Calculated properties

We ran r2SCAN+rVV10 on non-crystalline Zr0.7Pb0.3O1.7 (remark: a learned potential made the glass) and found that its harmonic heat capacity (100 K) is 0.158 J/(g K), its harmonic heat capacity (150 K) is 0.230 J/(g K), its harmonic heat capacity (200 K) is 0.284 J/(g K), its harmonic heat capacity (250 K) is 0.322 J/(g K), its harmonic heat capacity (300 K) is 0.349 J/(g K) and its harmonic heat capacity (400 K) is 0.382 J/(g K).
When a-W0.65Si0.29Al0.06 is calculated with r²SCAN (remark: a learned potential made the glass; some cells are partly ordered), the harmonic heat capacity (100 K) is 0.110 J/(g K), the harmonic heat capacity (150 K) is 0.141 J/(g K), the harmonic heat capacity (200 K) is 0.158 J/(g K), the harmonic heat capacity (250 K) is 0.169 J/(g K), the harmonic heat capacity (300 K) is 0.175 J/(g K) and the harmonic heat capacity (400 K) is 0.182 J/(g K).
When amorphous Ti51Nb39Si10 oxide is calculated with r2SCAN+rVV10 (remark: a learned potential made the glass), the harmonic heat capacity (500 K) is 0.702 J/(g K) and the harmonic heat capacity (600 K) is 0.730 J/(g K).
We ran r2SCAN+rVV10 on non-crystalline C0.65B0.35 (mass density 2.583 g cm⁻³) (remark: a learned potential made the glass) and found that its harmonic heat capacity (100 K) is 0.121 J/(g K), its harmonic heat capacity (150 K) is 0.290 J/(g K), its harmonic heat capacity (200 K) is 0.488 J/(g K), its harmonic heat capacity (250 K) is 0.688 J/(g K), its harmonic heat capacity (300 K) is 0.876 J/(g K) and its harmonic heat capacity (400 K) is 1.19 J/(g K).